Simulation summary

| Crystal | System | Method | Remark | Result |
|---|---|---|---|---|
| freestanding (001)-oriented ZrO2 thin film 6 cation layers thick, cut from the ferroelectric orthorhombic Pca2_1 phase | polar axis c, with 2 HCl taken up on each face per 27 Å² cell, faces named by its polarization as cut | r2SCAN+rVV10 | not checked against measurements; the film left that phase as it relaxed, and what it became depends on the search | surface excess energy per unit area relative to the parent crystal and gaseous HCl at 0 K, averaged over both sides -0.228 J/m2; excess energy over the bulk monoclinic (P21/c) polymorph and free HCl molecules at 0 K -28.7 meV per cation |
| a free-standing (110) film of 3 cation layers cut from tetragonal (P42/nmc) Hf0.5Zr0.5O2 | indexed on a 3.6 × 3.6 × 5.2 Å cell, Hf and Zr in alternate planes, bare | r2SCAN on r2SCAN+rVV10 geometries | not checked against measurements; the film left that phase as it relaxed, and what it became depends on the search | surface excess energy per unit area relative to the parent crystal, averaged over both sides 1.368 J/m2; E_rel (reference: bulk monoclinic P21/c) 860.7 meV per cation; magnitude of the vacuum-level step across the film 0.01 eV |
| freestanding (111) membrane of 2 cation layers taken from the rhombohedral R3 polymorph of HfO2 | indexed on a 5.1 × 5.1 × 5.1 Å cell, bare, faces named by its polarization as cut | one-shot HSE06 on r2SCAN+rVV10 orbitals and geometries | not checked against measurements; the film left that phase as it relaxed, and what it became depends on the search | surface excess energy per unit area relative to the parent crystal, averaged over both sides 0.998 J/m2; E_rel (reference: bulk monoclinic P21/c) 896.9 meV per cation |